Computed values

copper thiophosphate (Cu3PS4) [Pmc21, orthorhombic]; PBE; calculated band gap 0.00 eV
CdSn2Zn3O6 [Pmm2]; HSE06; calculated band gap 0.94 eV
Sn7ZnO8 [Pmm2, orthorhombic], -0.5% isotropic strain within the (001) plane; HSE06@PBE; calculated band gap 1.13 eV
HfWO5 [I4mm]; revTPSS; calculated band gap 1.58 eV
Ga2ScN3 [P63mc, hexagonal]; HSE06; calculated band gap 3.21 eV
TlSe-type InGaSe2 [I4/mcm], +0.75% biaxial strain in the (110) plane; HSE06; calculated band gap 0.29 eV
PdCu5Sn2 [Pm, monoclinic], +1% [100] uniaxial strain, lateral dimensions fixed; LAK; calculated band gap 0.00 eV
Ge2Si [Imm2, orthorhombic], P = 2 GPa; PBE; calculated band gap 0.54 eV
Sc2Se2Te, 2D sheet; rSCAN; calculated band gap 0.90 eV
2H-SiC [P63mc], +1.2% uniaxial strain along [1-100]; GW (G₀W₀@PBE); calculated band gap 3.12 eV; vs measured: unstrained SiC (2H, P63mc): band gap 3.3 eV (298 K, indirect, approximate)
CuInAsCl, 2D sheet; r²SCAN; calculated band gap 0.00 eV
GeSi4 [R-3m, rhombohedral], +1.5% uniaxial deformation along [1-100]; PBE; calculated band gap 0.45 eV; vs measured: Si0.8Ge0.2 (alloy, amorphous): optical gap 1.62 eV (film, hydrogenated (a-Si1-xGex:H), glow discharge)